## Al$_{3}$In$_{2}$As$_{2}$Sb$_{3}$ in Cm
r2SCAN+rVV10 results
remark: doubtful: it includes the strain energy of another functional's geometry
mixing energy relative to In$_{5}$As$_{2}$Sb$_{3}$ and Al$_{5}$As$_{2}$Sb$_{3}$ in the Cm structure: 2.623 meV/atom